Relaxed structures from a DFT study of Ag substituting for Cu at the (211) twin boundary in θ-CuAl2

They can include metastable forms and reference structures, such as a clean host or a free molecule. Learned potentials proposed many of the starting structures, and made any amorphous part.

A slab (AgAl96Cu47), relaxed in r2SCAN with the first 24 atoms held:
144
Lattice="6.8402 -4.8015 0 1.689 9.603 0 0 0 39.64" pbc="T T F"
Cu 1.571 2.317 17.955
Cu 2.416 7.118 17.955
Al 5.417 0.649 18.338
Al 6.262 5.45 18.338
Al 0.703 0.057 18.611
Al 1.547 4.858 18.611
Al 2.96 -1.743 18.666
Al 3.805 3.059 18.666
Al 6.166 -2.003 18.966
Al 7.01 2.799 18.966
Cu 3.075 0.682 19.226
Cu 3.92 5.484 19.226
Cu 1.445 2.041 20.403
Cu 2.289 6.843 20.403
Al 4.431 -0.789 20.708
Al 5.276 4.013 20.708
Al 5.963 -3.666 20.989
Al 6.808 1.135 20.989
Al 1.511 -0.405 21.178
Al 2.356 4.396 21.178
Al 3.778 1.839 21.382
Al 4.623 6.64 21.382
Cu 6.763 -1.296 21.505
Cu 7.607 3.505 21.505
Ag 7.126 2.888 6.162
Cu 6.292 -1.963 6.466
Al 3.353 1.092 6.856
Al 4.199 5.905 6.874
Al 6.21 0.436 7.007
Al 7.016 5.384 6.971
Al 2.699 8.325 6.979
Al 1.72 3.532 7.055
Al 4.052 -1.543 7.238
Al 4.845 3.256 7.268
Cu 0.911 1.203 7.463
Cu 1.761 6.038 7.482
Cu 2.403 -0.248 8.741
Cu 3.228 4.552 8.733
Al 6.277 -2.083 8.968
Al 7.103 2.713 8.95
Al 4.765 0.578 9.298
Al 5.612 5.366 9.295
Al 2.403 2.205 9.417
Al 3.234 7.02 9.413
Al 0.06 0.057 9.634
Al 0.908 4.883 9.648
Cu 3.92 -1.748 9.849
Cu 4.766 3.06 9.849
Cu 5.401 -3.219 11.065
Cu 6.24 1.582 11.075
Al 2.406 -0.238 11.275
Al 3.258 4.572 11.272
Al 0.895 2.423 11.586
Al 1.738 7.229 11.589
Al 5.389 -0.747 11.684
Al 6.233 4.056 11.685
Al 3.904 1.907 11.993
Al 4.751 6.707 11.992
Cu 0.051 0.094 12.214
Cu 0.898 4.897 12.216
Cu 2.396 3.426 13.38
Cu 3.242 8.228 13.383
Al 5.398 -3.162 13.613
Al 6.243 1.641 13.618
Al 3.894 -0.515 13.932
Al 4.739 4.287 13.93
Al 1.565 1.103 13.998
Al 2.411 5.905 13.998
Al 6.887 -1.029 14.342
Al 7.733 3.776 14.344
Cu 3.902 1.957 14.553
Cu 4.748 6.757 14.553
Cu 5.387 0.509 15.748
Cu 6.232 5.311 15.749
Al 2.401 3.474 15.912
Al 3.245 8.275 15.912
Al 6.88 -3.413 16.19
Al 7.723 1.389 16.193
Al 4.514 -1.815 16.405
Al 5.357 2.987 16.404
Al 3.059 0.782 16.673
Al 3.903 5.582 16.673
Cu 6.893 -0.931 16.894
Cu 7.738 3.871 16.895
Cu 5.306 0.255 22.738
Cu 6.151 5.056 22.738
Al 1.437 2.012 22.946
Al 2.281 6.813 22.946
Al 5.288 -2.231 23.384
Al 2.982 -0.615 23.353
Al 6.133 2.57 23.384
Al 3.827 4.186 23.353
Al 7.615 -0.129 23.689
Al 8.459 4.672 23.689
Cu 3.783 1.712 23.921
Cu 4.628 6.513 23.921
Cu 2.274 3.175 25.08
Cu 3.119 7.977 25.08
Al 5.28 0.173 25.291
Al 6.125 4.975 25.291
Al 6.777 -2.478 25.614
Al 7.621 2.323 25.614
Al 2.28 0.71 25.734
Al 3.124 5.511 25.734
Al 3.783 -1.952 26.026
Al 4.628 2.85 26.025
Cu 7.619 -0.153 26.241
Cu 8.464 4.649 26.241
Cu 5.279 -3.488 27.417
Cu 6.124 1.313 27.416
Al 2.282 3.129 27.644
Al 3.127 7.931 27.644
Al 6.114 -1.157 28.041
Al 3.773 0.473 27.962
Al 6.958 3.645 28.041
Al 4.618 5.275 27.961
Al 0.789 0.984 28.367
Al 1.633 5.786 28.367
Cu 3.777 -1.998 28.565
Cu 4.622 2.803 28.565
Cu 2.295 -0.524 29.792
Cu 3.14 4.278 29.792
Al 5.291 -3.506 29.981
Al 6.135 1.295 29.981
Al 0.776 3.427 30.212
Al 1.62 8.228 30.212
Al 3.146 1.792 30.335
Al 3.99 6.593 30.335
Al 4.646 -0.863 30.667
Al 5.491 3.939 30.667
Cu 0.77 0.965 30.917
Cu 1.615 5.767 30.917
Cu 6.134 -2.359 32.166
Cu 6.978 2.443 32.166
Al 2.431 -0.301 32.393
Al 3.276 4.5 32.393
Al 6.932 -0.044 32.589
Al 7.776 4.758 32.588
Al 4.586 1.699 32.652
Al 5.431 6.501 32.651
Al 1.74 2.35 32.754
Al 2.584 7.151 32.754
Cu 4.654 -0.749 33.156
Cu 5.499 4.052 33.156

A slab (AgAl96Cu47), relaxed in r2SCAN with the first 24 atoms held:
144
Lattice="6.8402 -4.8015 0 1.689 9.603 0 0 0 39.64" pbc="T T F"
Cu 1.571 2.317 17.955
Cu 2.416 7.118 17.955
Al 5.417 0.649 18.338
Al 6.262 5.45 18.338
Al 0.703 0.057 18.611
Al 1.547 4.858 18.611
Al 2.96 -1.743 18.666
Al 3.805 3.059 18.666
Al 6.166 -2.003 18.966
Al 7.01 2.799 18.966
Cu 3.075 0.682 19.226
Cu 3.92 5.484 19.226
Cu 1.445 2.041 20.403
Cu 2.289 6.843 20.403
Al 4.431 -0.789 20.708
Al 5.276 4.013 20.708
Al 5.963 -3.666 20.989
Al 6.808 1.135 20.989
Al 1.511 -0.405 21.178
Al 2.356 4.396 21.178
Al 3.778 1.839 21.382
Al 4.623 6.64 21.382
Cu 6.763 -1.296 21.505
Cu 7.607 3.505 21.505
Cu 6.272 -1.972 6.476
Cu 7.116 2.83 6.476
Al 3.36 1.129 6.885
Al 4.203 5.93 6.883
Al 6.203 0.478 6.981
Al 7.047 5.28 6.978
Al 1.705 3.537 7.053
Al 2.551 8.338 7.052
Al 4.051 -1.523 7.245
Al 4.896 3.279 7.245
Cu 0.912 1.221 7.471
Cu 1.756 6.023 7.472
Cu 2.389 -0.257 8.72
Cu 3.234 4.545 8.72
Al 6.265 -2.081 8.967
Al 7.111 2.721 8.967
Al 4.765 0.569 9.3
Al 5.61 5.371 9.299
Al 2.395 2.204 9.425
Al 3.24 7.005 9.424
Al 0.068 0.076 9.653
Al 0.913 4.878 9.654
Cu 3.916 -1.745 9.847
Cu 4.76 3.057 9.847
Cu 5.396 -3.217 11.07
Cu 6.24 1.585 11.071
Al 2.408 -0.236 11.268
Al 3.252 4.566 11.268
Al 0.891 2.427 11.591
Al 1.736 7.229 11.591
Al 5.386 -0.745 11.686
Al 6.231 4.056 11.685
Al 3.903 1.906 11.992
Al 4.747 6.708 11.991
Cu 0.053 0.097 12.217
Cu 0.897 4.898 12.217
Cu 2.397 3.428 13.382
Cu 3.241 8.23 13.382
Al 5.398 -3.16 13.615
Al 6.242 1.642 13.615
Al 3.895 -0.514 13.93
Al 4.74 4.288 13.93
Al 1.565 1.105 13.999
Al 2.409 5.907 13.999
Al 6.888 -1.026 14.344
Al 7.733 3.776 14.344
Cu 3.903 1.957 14.551
Cu 4.747 6.758 14.55
Cu 5.387 0.51 15.748
Cu 6.231 5.312 15.749
Al 2.4 3.474 15.912
Al 3.246 8.275 15.912
Al 6.878 -3.411 16.192
Al 7.723 1.39 16.192
Al 4.512 -1.814 16.404
Al 5.358 2.987 16.405
Al 3.059 0.781 16.673
Al 3.903 5.583 16.672
Cu 6.893 -0.93 16.896
Cu 7.739 3.872 16.895
Cu 5.307 0.252 22.74
Cu 6.151 5.056 22.737
Al 1.437 2.01 22.948
Al 2.28 6.813 22.946
Al 5.291 -2.234 23.386
Al 2.98 -0.616 23.352
Al 6.133 2.569 23.383
Al 3.828 4.182 23.352
Al 7.618 -0.133 23.688
Al 8.459 4.673 23.69
Cu 3.785 1.709 23.92
Cu 4.629 6.511 23.923
Cu 2.277 3.17 25.082
Cu 3.119 7.974 25.079
Al 5.281 0.167 25.29
Al 6.127 4.97 25.291
Al 6.78 -2.487 25.619
Al 7.623 2.32 25.613
Al 2.278 0.706 25.733
Al 3.128 5.505 25.735
Al 3.785 -1.96 26.027
Al 4.631 2.845 26.029
Cu 7.623 -0.159 26.238
Cu 8.463 4.64 26.243
Cu 5.282 -3.499 27.425
Cu 6.126 1.308 27.404
Al 2.282 3.113 27.647
Al 3.127 7.931 27.644
Al 6.122 -1.161 28.047
Al 3.777 0.478 27.972
Al 4.628 5.258 27.952
Al 6.97 3.631 28.059
Al 0.789 0.982 28.375
Al 1.633 5.789 28.361
Cu 3.773 -2.004 28.558
Cu 4.638 2.789 28.582
Cu 2.306 -0.507 29.789
Cu 3.132 4.27 29.757
Al 5.276 -3.539 29.981
Al 6.159 1.284 29.979
Al 0.791 3.422 30.234
Al 1.629 8.228 30.236
Al 3.975 6.591 30.307
Al 3.184 1.799 30.403
Al 4.677 -0.862 30.619
Al 5.452 3.925 30.711
Cu 0.762 0.93 30.935
Cu 1.627 5.782 30.912
Cu 6.123 -2.331 32.126
Al 3.163 4.364 32.335
Al 2.502 -0.296 32.402
Ag 6.939 2.348 32.547
Al 7.672 4.848 32.602
Al 5.441 6.617 32.601
Al 7.202 -0.212 32.739
Al 2.722 7.111 32.763
Al 4.356 1.857 32.9
Al 1.635 2.212 32.88
Cu 4.791 -0.58 33.095
Cu 5.359 4.226 33.228

A slab (AgAl96Cu47), relaxed in r2SCAN with the first 24 atoms held:
144
Lattice="6.8402 -4.8015 0 1.689 9.603 0 0 0 39.64" pbc="T T F"
Cu 1.571 2.317 17.955
Cu 2.416 7.118 17.955
Al 5.417 0.649 18.338
Al 6.262 5.45 18.338
Al 0.703 0.057 18.611
Al 1.547 4.858 18.611
Al 2.96 -1.743 18.666
Al 3.805 3.059 18.666
Al 6.166 -2.003 18.966
Al 7.01 2.799 18.966
Cu 3.075 0.682 19.226
Cu 3.92 5.484 19.226
Cu 1.445 2.041 20.403
Cu 2.289 6.843 20.403
Al 4.431 -0.789 20.708
Al 5.276 4.013 20.708
Al 5.963 -3.666 20.989
Al 6.808 1.135 20.989
Al 1.511 -0.405 21.178
Al 2.356 4.396 21.178
Al 3.778 1.839 21.382
Al 4.623 6.64 21.382
Cu 6.763 -1.296 21.505
Cu 7.607 3.505 21.505
Cu 6.236 -2.016 6.476
Al 4.089 5.92 6.834
Al 3.488 1.177 6.972
Al 7.014 5.289 7.01
Al 1.668 3.541 7.052
Al 2.388 8.307 7.125
Al 6.184 0.354 7.162
Al 4.997 3.386 7.204
Al 4.003 -1.621 7.289
Cu 0.931 1.181 7.405
Cu 1.673 6.016 7.487
Cu 2.392 -0.279 8.687
Cu 3.205 4.527 8.725
Al 7.069 2.716 8.847
Al 6.246 -2.109 8.961
Al 5.563 5.383 9.295
Al 4.706 0.538 9.407
Al 2.377 2.188 9.422
Al 3.217 6.99 9.429
Al 0.064 0.049 9.635
Al 0.898 4.866 9.665
Cu 4.76 3.05 9.822
Cu 3.889 -1.76 9.893
Cu 5.394 -3.234 11.063
Cu 6.249 1.59 11.053
Al 2.398 -0.235 11.263
Al 3.247 4.556 11.264
Al 0.888 2.42 11.59
Al 1.732 7.223 11.602
Al 5.389 -0.765 11.726
Al 6.226 4.047 11.676
Al 3.911 1.905 11.991
Al 4.732 6.695 11.998
Cu 0.052 0.088 12.206
Cu 0.89 4.894 12.218
Cu 2.397 3.422 13.376
Cu 3.242 8.231 13.387
Al 5.395 -3.167 13.608
Al 6.242 1.638 13.609
Al 3.891 -0.516 13.944
Al 4.74 4.284 13.925
Al 1.56 1.103 14.002
Al 2.411 5.899 13.995
Al 6.885 -1.031 14.344
Al 7.73 3.771 14.339
Cu 3.903 1.955 14.551
Cu 4.746 6.755 14.552
Cu 5.387 0.51 15.749
Cu 6.231 5.308 15.746
Al 2.403 3.475 15.91
Al 3.244 8.274 15.913
Al 6.878 -3.413 16.192
Al 7.725 1.389 16.192
Al 4.515 -1.818 16.407
Al 5.355 2.987 16.405
Al 3.059 0.782 16.673
Al 3.903 5.582 16.672
Cu 6.894 -0.93 16.895
Cu 7.737 3.87 16.893
Cu 5.306 0.251 22.737
Cu 6.153 5.054 22.739
Al 1.437 2.008 22.946
Al 2.28 6.813 22.946
Al 3.829 4.182 23.35
Al 5.288 -2.234 23.387
Al 2.982 -0.619 23.353
Al 6.133 2.568 23.379
Al 7.616 -0.132 23.688
Al 8.46 4.671 23.69
Cu 3.785 1.708 23.92
Cu 4.627 6.511 23.917
Cu 2.277 3.171 25.076
Cu 3.118 7.973 25.081
Al 5.281 0.171 25.291
Al 6.125 4.97 25.29
Al 6.78 -2.486 25.616
Al 7.621 2.317 25.608
Al 2.282 0.706 25.734
Al 3.125 5.507 25.731
Al 3.786 -1.958 26.017
Al 4.633 2.848 26.023
Cu 7.621 -0.16 26.237
Cu 8.464 4.637 26.249
Cu 5.283 -3.5 27.416
Cu 6.132 1.313 27.409
Al 2.287 3.122 27.637
Al 3.127 7.911 27.639
Al 6.123 -1.163 28.046
Al 3.782 0.469 27.96
Al 4.624 5.263 27.956
Al 6.979 3.632 28.084
Al 0.797 0.981 28.362
Al 1.635 5.776 28.372
Cu 3.779 -2.008 28.549
Cu 4.631 2.794 28.566
Cu 2.296 -0.531 29.766
Cu 3.143 4.264 29.774
Al 5.282 -3.517 29.968
Al 6.134 1.266 29.965
Al 0.784 3.415 30.226
Al 3.15 1.784 30.349
Al 3.979 6.589 30.337
Al 1.652 8.206 30.288
Al 4.641 -0.875 30.649
Al 5.481 3.935 30.683
Cu 0.769 0.946 30.911
Cu 1.629 5.74 30.928
Cu 6.124 -2.355 32.138
Cu 6.931 2.393 32.1
Al 2.404 -0.397 32.352
Al 3.253 4.383 32.369
Al 6.962 -0.078 32.627
Al 7.737 4.8 32.578
Al 5.435 6.472 32.618
Al 4.543 1.686 32.697
Al 1.699 2.261 32.796
Al 2.62 7.005 32.865
Cu 4.649 -0.751 33.137
Cu 5.479 4.021 33.203
Ag 7.574 3.007 34.517
